We ran r2SCAN meta-GGA on a Zn atom (bonded to 3 O and 1 H; to 3 O without the defect; 1.70 Å from the defect) at an O vacancy holding one H (charge -1; as H on metal; the missing O was bonded to 1 Ga and 3 Zn; nearest metals Zn at 1.7 Å, Zn at 1.9 Å, Ga at 2.2 Å, Zn at 2.6 Å and Ga at 3.2 Å) in non-crystalline Ga-Zn oxide of metal composition Ga:Zn = 1:1 (remark: such values missed their lab check; a learned potential made the glass; metals trap two of the electrons) and found that its quadrupole coupling C_Q of ⁶⁷Zn is 24.9 MHz and its field-gradient asymmetry η is 0.42.